SbI₃Cl₈ (#2), O_{Cl} (site 2 of 4), on 1 of 24 sublattice sites by PBE+D3(BJ) => cell spin magnetic moment 1 μ_B, largest atomic spin magnetic moment 0.332 μ_B